| Crystal | Theory | Remark | Thermochemical threshold at 0 K [eV] |
|---|---|---|---|
| gas-phase dissociative ionization e⁻ + Mg(NMe2)(OH) → Mg(OH) + NMe2⁺ + 2 e⁻ | B2GP-PLYP-D3(BJ)//ωB97X-D3(BJ) | not checked against measurements; a ground state's spin is unsure; the ion is taken intact, though it has a lower isomer | 11.65 |